DFT results

1. ScMo2B6 (R-3m): DFT (PBEsol) ΔHf -0.65 eV atom⁻¹
2. BaPoF6 (R-3): DFT (r2SCAN) ΔHf -3.05 eV atom⁻¹
3. Ba2GaGeN (P2_1/m): r2SCAN+rVV10 ΔHf -0.79 eV atom⁻¹
4. CaHSeI (Ima2): DFT (r2SCAN) ΔHf -1.26 eV atom⁻¹
5. CaCu2O2 (I4_1/amd): hybrid DFT (HSE06) ΔHf -1.45 eV atom⁻¹
6. Zn2AlSbSe2 (Imm2): hybrid DFT (HSE06) ΔHf -0.66 eV atom⁻¹
7. Cs2VOF5 (Imm2): r2SCAN+rVV10 ΔHf -3.04 eV atom⁻¹
8. GeAs (I4mm): r2SCAN+rVV10 ΔHf 0.06 eV atom⁻¹